Calculations on N on O's site next to a vacancy of O in β-Ga2O3 (space group C2/m) (in its lowest form at each charge) with HSE (remark: the supercell may bias an open shell's anisotropy; not checked against measurements) yield a lowest eigenvalue of the elastic dipole tensor in charge state +2, with the Fermi level at the VBM (positive for lattice expansion) of 5.8 eV, an intermediate principal value of the elastic dipole tensor (positive = expansive) for charge state +2, Fermi level at the VBM of 8.6 eV and a largest principal elastic dipole component, q = +2, Fermi level referenced to and set at the VBM (positive sign for lattice dilation) of 9.9 eV.

With HSE, we obtain for a F_{O}-V_{Mg} pair in rock-salt magnesia (lowest-energy configuration for each charge state) (remark: the supercell may bias an open shell's anisotropy; not checked against measurements) a lowest principal elastic dipole moment at charge 0 (positive sign: defect expands the lattice) of -0.7 eV, a second-largest principal component of the elastic dipole tensor for charge state 0 (positive if the defect expands the lattice) of 3.4 eV and an elastic dipole tensor, max. principal value (q = 0, > 0 for expansion) of 3.4 eV.

With r²SCAN, we obtain for B_{Ga} in wurtzite gallium(III) nitride (space group P63mc) (lowest-energy configuration for each charge state) (remark: not checked against measurements) a lowest eigenvalue of the elastic dipole tensor in charge state +1, with the Fermi level at the VBM (positive for lattice expansion) of -10.6 eV, an intermediate principal value of the elastic dipole tensor (positive = expansive) for charge state +1, Fermi level at the VBM of -10.6 eV and a largest principal elastic dipole component, q = +1, Fermi level referenced to and set at the VBM (positive sign for lattice dilation) of -2.6 eV.

Calculations on H_{i} in α-cobalt metal (lowest-energy structure on the migration pathway) with GGA-PBEsol (remark: a rival form or path lies close; the same calculation in RPBE missed its lab check) yield a lowest principal value of the force dipole tensor (positive when it dilates the crystal) of 2.2 eV, an intermediate principal elastic dipole component (sign convention: positive = expansive) of 2.9 eV and a largest principal value of the elastic dipole tensor (positive for lattice expansion) of 2.9 eV.

With HSEsol, we obtain for Y_{Al} in wurtzite aluminium nitride (space group P63mc) (lowest-energy configuration for each charge state) (remark: not checked against measurements) a lowest eigenvalue of the elastic dipole tensor in charge state +1, with the Fermi level at the VBM (positive for lattice expansion) of 13.8 eV, an intermediate principal value of the elastic dipole tensor (positive = expansive) for charge state +1, Fermi level at the VBM of 14.8 eV and a largest principal elastic dipole component, q = +1, Fermi level referenced to and set at the VBM (positive sign for lattice dilation) of 18.9 eV.

With r²SCAN, we obtain for Mg on Si's site in 4H-SiC (space group P63mc) (in its lowest form at each charge) (remark: not checked against measurements) a lowest principal elastic dipole moment at charge 0 (positive sign: defect expands the lattice) of 8.6 eV, a second-largest principal component of the elastic dipole tensor for charge state 0 (positive if the defect expands the lattice) of 8.6 eV and an elastic dipole tensor, max. principal value (q = 0, > 0 for expansion) of 14.2 eV.

Calculations on a W_{Hf}-O_{i} pair in hafnium zirconate (space group Pc) (ordered alloy, lowest-energy configuration for each charge state) with r²SCAN (remark: the supercell may bias an open shell's anisotropy; not checked against measurements) yield a lowest eigenvalue of the elastic dipole tensor in charge state -1, with the Fermi level at the VBM (positive for lattice expansion) of 3.8 eV, an intermediate principal value of the elastic dipole tensor (positive = expansive) for charge state -1, Fermi level at the VBM of 5.0 eV and a largest principal elastic dipole component, q = -1, Fermi level referenced to and set at the VBM (positive sign for lattice dilation) of 11.4 eV.

With DD-r2SCAN, we obtain for Mn on Ga's site in InGaZnO4 (space group P2/m) (with its cations ordered, in its lowest form at each charge) (remark: the supercell may bias an open shell's anisotropy; not checked against measurements) a lowest eigenvalue of the elastic dipole tensor in charge state +1, with the Fermi level at the VBM (positive for lattice expansion) of -1.8 eV, an intermediate principal value of the elastic dipole tensor (positive = expansive) for charge state +1, Fermi level at the VBM of 1.0 eV and a largest principal elastic dipole component, q = +1, Fermi level referenced to and set at the VBM (positive sign for lattice dilation) of 2.0 eV.

Calculations on P_{S} in zinc-blende ZnS (lowest-energy configuration for each charge state) with DD-r2SCAN (remark: not checked against measurements) yield a lowest principal elastic dipole moment at charge 0 (positive sign: defect expands the lattice) of -1.1 eV, a second-largest principal component of the elastic dipole tensor for charge state 0 (positive if the defect expands the lattice) of 3.1 eV and an elastic dipole tensor, max. principal value (q = 0, > 0 for expansion) of 3.1 eV.

With HSE, we obtain for a C_{O}-H_{i} pair in hafnium dioxide (space group Pca21) (lowest-energy configuration for each charge state) (remark: not checked against measurements) a lowest eigenvalue of the elastic dipole tensor in charge state -1, with the Fermi level at the VBM (positive for lattice expansion) of 6.4 eV, an intermediate principal value of the elastic dipole tensor (positive = expansive) for charge state -1, Fermi level at the VBM of 10.1 eV and a largest principal elastic dipole component, q = -1, Fermi level referenced to and set at the VBM (positive sign for lattice dilation) of 13.5 eV.

With r²SCAN, we obtain for a B_{Ga}-O_{As} pair in zinc-blende gallium(III) arsenide (lowest-energy configuration for each charge state) a lowest eigenvalue of the elastic dipole tensor in charge state +1, with the Fermi level at the VBM (positive for lattice expansion) of -7.0 eV, an intermediate principal value of the elastic dipole tensor (positive = expansive) for charge state +1, Fermi level at the VBM of -4.1 eV and a largest principal elastic dipole component, q = +1, Fermi level referenced to and set at the VBM (positive sign for lattice dilation) of 1.9 eV.

With HSE, we obtain for interstitial Ag in β-Si3N4 (space group P63/m) (in its lowest form at each charge) (remark: the supercell may bias an open shell's anisotropy; not checked against measurements) a lowest principal elastic dipole moment at charge 0 (positive sign: defect expands the lattice) of 3.6 eV, a second-largest principal component of the elastic dipole tensor for charge state 0 (positive if the defect expands the lattice) of 9.8 eV and an elastic dipole tensor, max. principal value (q = 0, > 0 for expansion) of 9.8 eV.

Calculations on Bi_{In} in c-indium sesquioxide (lowest-energy configuration for each charge state) with HSE (remark: the supercell may bias an open shell's anisotropy; not checked against measurements) yield a lowest eigenvalue of the elastic dipole tensor in charge state +1, with the Fermi level at the VBM (positive for lattice expansion) of 6.3 eV, an intermediate principal value of the elastic dipole tensor (positive = expansive) for charge state +1, Fermi level at the VBM of 6.7 eV and a largest principal elastic dipole component, q = +1, Fermi level referenced to and set at the VBM (positive sign for lattice dilation) of 7.0 eV.

Calculations on Si_{Ti} in C54 titanium disilicide (space group Fddd) with RPBE (remark: not checked against measurements) yield a lowest principal value of the force dipole tensor (positive when it dilates the crystal) of -3.8 eV, an intermediate principal elastic dipole component (sign convention: positive = expansive) of 1.3 eV and a largest principal value of the elastic dipole tensor (positive for lattice expansion) of 7.1 eV.

Calculations on interstitial H in α-Al2O3 (space group R-3c) (in the lowest form on its migration path) with HSE (remark: not checked against measurements) yield a lowest eigenvalue of the elastic dipole tensor in charge state +1, with the Fermi level at the VBM (positive for lattice expansion) of -0.8 eV, an intermediate principal value of the elastic dipole tensor (positive = expansive) for charge state +1, Fermi level at the VBM of 3.5 eV and a largest principal elastic dipole component, q = +1, Fermi level referenced to and set at the VBM (positive sign for lattice dilation) of 11.8 eV.

With DD-r2SCAN, we obtain for interstitial H in HfSiO4 (space group I41/amd) (in its lowest form at each charge) (remark: not checked against measurements) a lowest eigenvalue of the elastic dipole tensor in charge state -1, with the Fermi level at the VBM (positive for lattice expansion) of -3.0 eV, an intermediate principal value of the elastic dipole tensor (positive = expansive) for charge state -1, Fermi level at the VBM of 4.5 eV and a largest principal elastic dipole component, q = -1, Fermi level referenced to and set at the VBM (positive sign for lattice dilation) of 14.0 eV.